Computed values

With HSE06 hybrid DFT, we obtain for LaGaSb$_{2}$ in #20 a calculated energy gap of 0.00 eV.
With r2SCAN meta-GGA, we obtain for RhIr$_{6}$ in #148 a calculated energy gap of 0.00 eV.
Calculations on palladium(II) selenide in #131 with r2SCAN+rVV10 yield a calculated energy gap of 0.00 eV. Experimentally, PdSe (B34, P42/m) has a band gap of 0.2 eV (polycrystal, thermal gap, n-type).
With HSE06 hybrid DFT, we obtain for K$_{12}$BaY$_{13}$SbS$_{25}$ in #1 a calculated energy gap of 2.11 eV.
Calculations on LiLu$_{2}$CuSe$_{4}$ in #6 with HSE06 hybrid DFT yield a calculated energy gap of 2.17 eV.
Calculations on Na3InV2O8 in Pnnm with r2SCAN meta-GGA yield a calculated energy gap of 3.88 eV.
Calculations on MgCuGa$_{2}$ in #62 with r2SCAN meta-GGA yield a calculated energy gap of 0.00 eV.
With r2SCAN+rVV10, we obtain for Li$_{6}$Rh$_{4}$Pd$_{4}$Pt$_{4}$Ge$_{3}$Si$_{3}$ in #12 a calculated energy gap of 0.00 eV.